DFT results

With CHGNet 0.3.0 (machine-learned potential), we obtain for L12 TaIr3 [Pm-3m] (+1.5% biaxial strain in the (001) plane) an energy relative to the unstrained structure of 3.112 meV atom⁻¹ and an average in-plane normal stress (+ tensile, − compressive) of 2.065 GPa.
Calculations on SnTiBa2O6 [P4/mmm] (+2.4% [001] uniaxial strain, lateral dimensions fixed) with SevenNet-0 (machine-learned potential) yield an energy relative to the unstrained structure of 5.970 meV atom⁻¹ and a σ (uniaxial, tension positive) of 5.507 GPa.
Calculations on Ni2Pd2Co3 [R3m] (biaxial ε∥ = -0.8%, (0001) plane) with PET-OMat-S (machine-learned potential) yield an energy relative to the unstrained structure of 1.955 meV atom⁻¹ and an average in-plane normal stress (+ tensile, − compressive) of -3.238 GPa.
With MACE-MPA-0+D3(BJ) (machine-learned potential), we obtain for 1T-SnSe2 [P-3m1] (shear strain of +1.5% between the [1-100] and [11-20] directions) an energy relative to the unstrained structure of 0.543 meV atom⁻¹ and a stress in shear of 0.452 GPa.
With MACE-MPA-0 (machine-learned potential), we obtain for Pb4SSe2Te [Cm] (-0.75% biaxial strain in the (100) plane) an energy relative to the unstrained structure of 0.618 meV atom⁻¹ and an average in-plane normal stress (+ tensile, − compressive) of -0.430 GPa.
With PBEsol, we obtain for V3Ga3N8 [P-6] (+1.6% [11-20] uniaxial strain, lateral dimensions fixed) an energy relative to the unstrained structure of 2.173 meV atom⁻¹, a σ (uniaxial, tension positive) of 3.362 GPa and a DOS within ~0.4 eV of EF of 0.153 states/eV per atom.
Calculations on NbW3S7Se [P3m1] (biaxial ε∥ = +1%, (0001) plane) with r2SCAN+D3(BJ) yield an energy relative to the unstrained structure of 3.130 meV atom⁻¹ and an average in-plane normal stress (+ tensile, − compressive) of 2.766 GPa.
With PBE, we obtain for KNbO2S [P4mm] (+1.5% biaxial strain in the (001) plane) an energy relative to the unstrained structure of 4.636 meV atom⁻¹ and an average in-plane normal stress (+ tensile, − compressive) of 2.678 GPa.
Calculations on rock-salt PbSe [Fm-3m] (+1.6% biaxial strain in the (110) plane) with GFN1-xTB (tight binding) yield an energy relative to the unstrained structure of 7.030 meV atom⁻¹ and an average in-plane normal stress (+ tensile, − compressive) of 2.618 GPa.
With PBEsol, we obtain for CO2 [Ima2] (biaxial ε∥ = +1%, (010) plane) an energy relative to the unstrained structure of 1.671 meV atom⁻¹ and an average in-plane normal stress (+ tensile, − compressive) of 3.131 GPa.
With LAK, we obtain for Al2GaInP4 [Pm] (shear strain of +6.75% between the [001] and [100] directions) an energy relative to the unstrained structure of 12.88 meV atom⁻¹ and a stress in shear of 2.725 GPa.
With PET-MAD-S 1.6 (machine-learned potential), we obtain for ordered Mg0.5Cd0.5F2 [Cmmm] (ε_biax = +1% in the (001) plane, all other strains zero) an energy relative to the unstrained structure of 1.616 meV atom⁻¹ and an average in-plane normal stress (+ tensile, − compressive) of 1.950 GPa.
With PET-MAD-S 1.6 (machine-learned potential), we obtain for HfTi3O8 [Cm] (+2.25% shear strain between [100] and [010]) an energy relative to the unstrained structure of 0.655 meV atom⁻¹ and a stress in shear of 0.738 GPa.
Calculations on Ru2Hf2AsP [P-6] (ε_biax = +2% in the (0001) plane, all other strains zero) with SevenNet-0 (machine-learned potential) yield an energy relative to the unstrained structure of 15.40 meV atom⁻¹ and an average in-plane normal stress (+ tensile, − compressive) of 7.214 GPa.
Calculations on ordered TlCl0.5I0.5 [Amm2] (biaxial ε∥ = -1.6%, (001) plane) with rev-vdW-DF2 yield an energy relative to the unstrained structure of 2.669 meV atom⁻¹ and an average in-plane normal stress (+ tensile, − compressive) of -0.720 GPa.
Calculations on Ga3AlP2As2 [Amm2] (-2.4% uniaxial strain along [010]) with GFN1-xTB (tight binding) yield an energy relative to the unstrained structure of 3.901 meV atom⁻¹ and a σ (uniaxial, tension positive) of -2.389 GPa.